Compound, Method, Remark, Spacing [Å]
Hf(0001) on HfO₂(101) (tetragonal zirconia type), r²SCAN+rVV10, -, 1.19
Au(001) on Ti-ended Ti5Si3(0001) (Mn5Si3 structure), r²SCAN+rVV10, -, 1.05
In(101) on anti-rutile-structured Ti₂N(101), r²SCAN+rVV10, -, 1.92
Bi(0001) on bixbyite-structured Sc₂O₃(110), r²SCAN+rVV10, -, 2.55
TiN(001) on Sr-terminated cubic perovskite-structured SrVO₃(001), r²SCAN+rVV10, the interface didn't stay intact, 2.22
Pt(111) on ZrO2(101) (tetragonal zirconia structure), r²SCAN+rVV10, -, 2.04
Rh(001) on X1 oxyorthosilicate-structured La₂SiO₅(100), r²SCAN+rVV10, -, 2.28
Mo(110) on HfO2(110) (polar orthorhombic hafnia structure), r²SCAN+rVV10, -, 1.76